Calculated properties

Formula; Symmetry; Case; Functional; Remark; net Bader charge of scandium [e]; d_min(Sc-Mo) [Å]; Elongation along the sheet normal [Å]
Mo; Im3̄m, cubic; cleavage fracture on a (100) plane decorated with Sc_Mo substitutional defects, Γ_Sc = 2.52 nm⁻² (1 per 4 primitive 2D cells), cell charge q = 0, cleavage between atomic planes spaced by 1.58 Å, pre-cleavage state with Sc in the host; r2SCAN; r2SCAN probably overstates the clean faces' magnetism; 1.32; 2.774; 0.05